First-principles data

GaAs (F-43m), CTB on (111), rotation twin, with 2×10²⁰ conduction electrons per cubic centimetre
functional: PBEsol on r²SCAN geometries
remark: not checked against measurements
fault energy per unit area: 23.5 mJ/m²

InP (F-43m), intrinsic-type stacking fault on the (111) plane
functional: r²SCAN
fault energy per unit area: 20.2 mJ/m²
unrelaxed fault energy: 20.6 mJ/m²